Simulation summary

Q: What does DFT-PBEsol give for In substituting for Pb in SrPb2Te3 [C2/m] (1 in 10)?
A: The ΔE_sub is 0.60 eV.